Computed values

- homogeneous gas-phase protolytic reaction between SiHCl<sub>2</sub>OCH<sub>3</sub> and CH<sub>3</sub>OH producing SiCl<sub>2</sub>(OCH<sub>3</sub>)<sub>2</sub> and H<sub>2</sub>: ωB97X-D3(BJ) Si-H distance (reacting bond in the first reactant) 1.47 Å, Si-H Mayer bond order (reacting bond in the first reactant) 0.96, Hirshfeld charge on the Si in the first reactant 0.41 e, H-O distance (reacting bond in the second reactant) 0.96 Å, H-O Mayer bond order (reacting bond in the second reactant) 0.98